compound, symmetry, case, method, remark, result
gas-phase dissociative ionization e⁻ + SH(OMe) → SH + OCH3⁺ (rearranged) + 2 e⁻, -, -, r2SCAN-D4//ωB97X-D3(BJ), not checked against measurements, thermochemical threshold at 0 K 9.74 eV
hafnon (hafnium(IV) silicate), -, "V_{Hf}, charge +1, spin 1/2, about C1 symmetry, nucleus: O with 1 Si at 1.70 Å and 1 Hf at 2.34 Å, with the most spin", r2SCAN on HSE06 geometries, the state is in doubt; in a test radical the isotropic part was over 25% off the all-electron value, isotropic ¹⁷O hyperfine constant A_iso -89.7 MHz; ¹⁷O axial hyperfine parameter b with A∥ = a + 2b -120 MHz
SrPd5, No. 191, -, r2SCAN, not checked against measurements, Sr s-state weight in the summed PDOS at EF 1 %; PDOS_Sr-d(EF)/ΣPDOS(EF) 1 %; Pd s-state weight in the summed PDOS at EF 9 %; Pd-p fraction of the projected DOS at the Fermi energy 2 %; PDOS_Pd-d(EF)/ΣPDOS(EF) 87 %
aqueous In–O cleavage intermediate of In(OH)F(H2O)-OIn(OH)2(H2O) (cluster model for In2O3) with F⁻ as the attacking species, -, "3 further explicit waters, etchant at 1 mol/L, a path on which the metal first binds the new group; at this point: with the bond whole and a new group other than water on the metal", B3LYP-D4/C-PCM, -, r(In–O_leaving) 2.187 angstrom
an adlayer of Al(CH3) on Ir(211), -, 1.09 nm² cell, RPBE//rev-vdW-DF2, not checked against measurements, "average formation energy per adsorbate at a coverage of 0.9 nm⁻², relative to bulk Al and gas-phase CH4 and H2 -1.80 eV; average formation energy per adsorbate at a coverage of 2.7 nm⁻², relative to bulk Al and gas-phase CH4 and H2 -1.80 eV; average formation energy per adsorbate at a coverage of 3.7 nm⁻², relative to bulk Al and gas-phase CH4 and H2 -1.68 eV; average formation energy per adsorbate at a coverage of 5.5 nm⁻², relative to bulk Al and gas-phase CH4 and H2 -1.41 eV; average formation energy per adsorbate at a coverage of 6.4 nm⁻², relative to bulk Al and gas-phase CH4 and H2 -1.32 eV; average formation energy per adsorbate at a coverage of 8.2 nm⁻², relative to bulk Al and gas-phase CH4 and H2 -1.14 eV"
the gas-phase reaction LaCp2Me → LaCp2 + Me, -, -, CCSD(T)//PBE0-D3(BJ), not checked against measurements; a large T1 diagnostic, bond dissociation enthalpy at 298 K 267.5 kJ mol⁻¹
monoclinic P21/c HfO2 with 12.5% cation-site Cr doping and 3.12% of O sites vacant for charge compensation, -, "zero external stress, random alloy modelled by one Hf28Cr4O62 SQS", r2SCAN, -, "εr^S (static, mean) 16.9; lowest principal low-frequency permittivity at constant strain, electronic plus ionic 14.5; ε2^S (static, ε1^S ≤ ε2^S ≤ ε3^S, principal values) 17.5; maximum principal value of the clamped static dielectric tensor (constant strain) 18.6"
dititanium nitride (Ti2N), No. 136, -, r2SCAN, -, clamped-ion bulk modulus under uniform strain 217 GPa
platinum (Pt), No. 225, substitutional Pb on the Pt site at the (111) intrinsic stacking fault, r2SCAN, this method missed its lab check, Δγ per 1% of sites (dilute random solution estimate) -11.3 mJ/m²
interstitial H near the interface of amorphous Hf0.5Zr0.5O2 on amorphous SiO2, -, "0.1 Å into the amorphous Hf0.5Zr0.5O2 from interface 1, bonded to 1 O at charge +1, bonded to 1 Hf at charge -1", HISS, one site in one model; includes a wider rearrangement of the stack; not converged with the cell's size; its depth differs with its charge; the same calculation in HSE06 missed its lab check, effective Hubbard correlation energy U of the defect at charge 0 -3.70 eV
gas-phase reaction InMe2(OPh) → InMe2 + OPh, -, -, ωB97M-V//PBE0-D3(BJ), not checked against measurements, bond dissociation enthalpy at 298 K 284.0 kJ mol⁻¹; reaction free energy at 298 K and 1 bar 232 kJ mol⁻¹; reaction free energy at 500 K and 1 bar 193 kJ mol⁻¹; reaction free energy at 700 K and 1 bar 155 kJ mol⁻¹
Ru substituting for Ta in amorphous Ta4N, -, avg. over sites, r2SCAN, not checked against measurements; a learned potential made the glass; sites were chosen for an easy hop of the host's atom, vacancy-mediated migration barrier into an adjacent Ta vacancy 1.35 eV
ferroelectric lithium metatantalate, No. 161, Al_{i}, HSE06, the guest may have taken a host atom's site; this charge state isn't settled, "closest aluminum–oxygen distance, charge state +3 1.89 angstrom; closest aluminum–oxygen distance, charge state +2 1.88 angstrom"
"cleavage of hydrogen from surface-bound H2O, with OH and H both staying adsorbed, on TaSi2(10-12) terminated by silicon", -, -, harmonic transition-state theory on rev-vdW-DF2, this method missed its lab check on barriers; the surface itself rearranges, "base-10 logarithm of the forward reaction rate constant in s⁻¹ at 200 °C 9.0; base-10 logarithm of the forward reaction rate constant in s⁻¹ at 300 °C 9.4; base-10 logarithm of the forward reaction rate constant in s⁻¹ at 400 °C 9.8; log10 kb (s⁻¹ per site, unit coverages) at 300 °C 0.7; log10 of the reaction probability per gas-surface collision at 300 °C -2.4"
the Σ11 (441)/(-2-25)[1-10] asymmetric tilt grain boundary in bcc W, -, -, r2SCAN, this method missed its lab check, GBE 2.847 J/m2; interface excess volume per area 0.31 angstrom
elemental ruthenium (Ru), No. 194, "glide on (10-10) with slip vector 1/3[-12-10], ε∥ = +2% (biaxial, in-plane, tension positive)", RPBE on r2SCAN geometries, not checked against measurements, unstable stacking fault energy γ_usf with relaxation only normal to the slip plane 1180 mJ/m²